At the r2SCAN level, Ni2Mn4Ba3P6 (#164) shows a calculated band gap of 0.00 eV.